Calculated properties

r2SCAN meta-GGA run on CaSi/GaN(000-1) contact finished: interface energy per unit area = 0.88 J/m²
r2SCAN+rVV10 with HSE06 band edges run on Nb2GaC(10-10)/SnO2(110) interface (remark: this method failed a lab check: a barrier's change between two metals on one substrate) finished: φ_Bn = -0.34 eV, φ_Bp = 3.20 eV
r2SCAN with HSE06 band edges run on TiCu2Al/ZnTe(001) contact (remark: this method failed its lab check) finished: φ_Bn = 0.70 eV, φ_Bp = 1.26 eV
r2SCAN+rVV10 with dielectric-dependent hybrid r2SCAN band edges run on P-4m2 InGaSb2(001) [zincblende (100)] on F-43m ZnTe(100), fit 2 (remark: not checked against measurements) finished: VBO (InGaSb2 − ZnTe) = 0.70 eV, CBO (InGaSb2 − ZnTe) = -1.55 eV
r2SCAN+rVV10 run on Ti(0001) on VSi-ended V3Si(001) (A15 structure) finished: work of separation (WoS) = 4.58 J/m², metal–substrate work of adhesion W_a (not exceeding 2σ_metal) = 4.58 J/m², contact angle (CA) = 25 °, interlayer distance at the interface = 2.12 Å
r2SCAN with HSE06 band edges run on largely disordered TlZn/ZrO2 interface, interfacial oxygen 2 nm⁻² (remark: a learned potential made the glass; doubtful) finished: φ_Bp = 3.441 eV
r2SCAN+rVV10 run on Co(0001)–BaO-terminated BaTiO3(001) interface (remark: the interface didn't stay intact; this method failed a lab check: a work of adhesion's change between two substrates) finished: work of separation (WoS) = 0.88 J/m², metal–substrate work of adhesion W_a (not exceeding 2σ_metal) = 0.88 J/m², contact angle (CA) = 131 °
r2SCAN with HSE06 band edges run on ScGa3/Si(110) contact (remark: this method failed its lab check) finished: φ_Bn = 0.36 eV, φ_Bp = 0.75 eV
r2SCAN+rVV10 run on Nb4AlC3(0001)/Y2MoO6(010) interface (remark: this method failed a lab check: work of separation) finished: work of interfacial separation = 2.66 J/m²
r2SCAN meta-GGA run on largely disordered HfNi/HfO2 interface (remark: a learned potential made the glass; this method failed its lab check) finished: effective work function (EWF) = 3.603 eV
r2SCAN+rVV10 run on SrSn(010)/Hf(10-10) interface finished: work of interfacial separation = 1.85 J/m², shortest film–substrate distance = 3.01 Å, ΔΦ (SrSn relative to Hf) = -1.87 eV
r2SCAN+rVV10 run on LaS(100)/Ru4Si3(001) interface finished: work of interfacial separation = 2.46 J/m², shortest film–substrate distance = 2.44 Å, ΔΦ (LaS relative to Ru4Si3) = -2.61 eV